PET-OMat-S (machine-learned potential) run on tetragonal Ca₄Fe₄P₄CN₃ (I4mm) finished: heat of formation = -0.84 eV/atom
DFT-LDA run on tetragonal Zr₂TiO₆ (zirconium titanium oxide) (P4₂/mnm), (101)-oriented surface, 8.5 Å film finished: VBM depth below vacuum = 8.04 eV